Simulation summary

Within DFT-r2SCAN, orthorhombic Y-Zn-Al compound Y2Zn4Al3 [Cmce] is found to have an energy of formation of -0.4 eV per atom.

Within DFT-r2SCAN, PrCo3Ga2 [P6/mmm] is found to have an energy of formation of -0.2 eV per atom.

trigonal potassium sodium plutonium fluoride KNaPuF6 [P-31c] was studied in r2SCAN+U, where its energy of formation equals -3.5 eV per atom.

Ag4Ga5Al [P2/m] was studied in DFT-r2SCAN, where its energy of formation equals 0.1 eV per atom.

monoclinic iridium indium sulfide IrIn4S2 [C2/m] was studied in r2SCAN+rVV10, where its energy of formation equals -0.4 eV per atom.

tetragonal zinc aluminum sulfide Zn5Al2S8 [I-4m2] was studied in DFT-r2SCAN, where its energy of formation equals -1.1 eV per atom.

Within r2SCAN+rVV10, La4MnCl5 [C2/m] is found to have an energy of formation of -1.9 eV per atom.

orthorhombic SnCl4·2H2O [Pbcn] was studied in r2SCAN+rVV10, where its energy of formation equals -1.2 eV per atom.

Within DFT-r2SCAN, MgTaB4 [Immm] is found to have an energy of formation of -0.5 eV per atom.

Within DFT-r2SCAN, trigonal Tl2Zr(AsO4)2 [P-3] is found to have an energy of formation of -1.8 eV per atom.

Within DFT-r2SCAN, orthorhombic Sc-Sn compound Sc3Sn7 [Cmmm] is found to have an energy of formation of -0.3 eV per atom.

Within r2SCAN+rVV10, Ni(IO3)2·2H2O [Pbca] is found to have an energy of formation of -0.8 eV per atom. Measurements on it find a formation enthalpy of -263.9 kcal/mol for Ni(IO3)2(H2O)2, or -0.7629 eV/atom (β, 298 K).

Zr3Cu4Ge4 [Immm] was studied in DFT-r2SCAN, where its energy of formation equals -0.5 eV per atom.

monoclinic potassium magnesium sulfide K2Mg2S3 [C2/c] was studied in r2SCAN+rVV10, where its energy of formation equals -1.6 eV per atom.

Within r2SCAN+U, monoclinic cerium aluminum vanadium oxide Ce2AlVO6 [P2_1/c] is found to have an energy of formation of -3.5 eV per atom.

Within r2SCAN+rVV10, monoclinic thallium cerium silver selenide Tl2CeAg2Se4 [C2/m] is found to have an energy of formation of -0.9 eV per atom.

rhombohedral rubidium yttrium plutonium oxide Rb4Y3PuO8 [R-3m] was studied in r2SCAN+U, where its energy of formation equals -3.0 eV per atom.

triclinic C10H10F6N2PPd [P-1] was studied in r2SCAN+rVV10, where its energy of formation equals -0.7 eV per atom.

Within DFT-r2SCAN, rhombohedral strontium iridium boride SrIr12B6 [R-3m] is found to have an energy of formation of -0.3 eV per atom.

tetragonal yttrium nickel germanide YNi2Ge3 [I4/mmm] was studied in DFT-r2SCAN, where its energy of formation equals -0.6 eV per atom.

Within DFT-r2SCAN, hexagonal Y-Ir-Pt-Sn compound Y3IrPt2Sn3 [P-62m] is found to have an energy of formation of -1.1 eV per atom.

Within DFT-r2SCAN, Ba6Au2P [Pnnm] is found to have an energy of formation of -0.7 eV per atom.

Within r2SCAN+U, Fe3V2P6O24Te [P1] is found to have an energy of formation of -2.2 eV per atom.

Within r2SCAN+rVV10, triclinic RbCuSbCl6 [P1] is found to have an energy of formation of -1.2 eV per atom.

Within DFT-r2SCAN, orthorhombic Ca-La-Au compound CaLa2Au [Cmcm] is found to have an energy of formation of -0.4 eV per atom.

Within DFT-r2SCAN, orthorhombic Co-Ni-Al compound Co2NiAl9 [Immm] is found to have an energy of formation of -0.4 eV per atom.

monoclinic Mn-Cu-Au compound MnCuAu6 [C2/m] was studied in DFT-r2SCAN, where its energy of formation equals -0.1 eV per atom.

Within DFT-r2SCAN, monoclinic titanium tantalum telluride TiTa2Te4 [C2/m] is found to have an energy of formation of -0.5 eV per atom.

Within r2SCAN+rVV10, monoclinic sodium thallium indium iodide Na2Tl3InI6 [C2/m] is found to have an energy of formation of -0.9 eV per atom.

orthorhombic copper cobalt fluoride CuCoF7 [Imma] was studied in r2SCAN+U, where its energy of formation equals -1.7 eV per atom.

La2Ni4InAl [P-3m1] was studied in DFT-r2SCAN, where its energy of formation equals -0.4 eV per atom.

monoclinic La-Pt-Cu-Au compound La2PtCuAu [P2_1/m] was studied in DFT-r2SCAN, where its energy of formation equals -0.8 eV per atom.